Computed values

With HSE06 hybrid DFT, we obtain for LaMn₂AlGaGe [P4mm, no. 99] (remark: doubtful: it relaxed to a cell whose proportions differ from the given one's by over 8%) an average DOS within approximately ±0.2 eV of the Fermi level of 0.202 states/eV per atom, a spin polarization near the Fermi level of 28.11 %, a C11 of 107.3 GPa, a C12 of 14.93 GPa, a C13 of 48.19 GPa and a C33 of 115.5 GPa.
Calculations on Au₂AgCu [P4/mmm, no. 123] with AM05 yield an average DOS within approximately ±0.2 eV of the Fermi level of 0.287 states/eV per atom and a mean Fermi velocity ⟨vF⟩ of 10.63 10⁵ m/s.
Calculations on La₂Sc₂AlN₅ [R3m, no. 160] with optB86b-vdW yield an average DOS within approximately ±0.2 eV of the Fermi level of 0.054 states/eV per atom.
With HSE06 hybrid DFT, we obtain for MoAs2 [C2/m] (+0.8% biaxial strain in the (001) plane) an average DOS within approximately ±0.2 eV of the Fermi level of 0.192 states/eV per atom, a strain energy per atom of 2.143 meV atom⁻¹ and a mean biaxial stress (tension positive) of 2.578 GPa.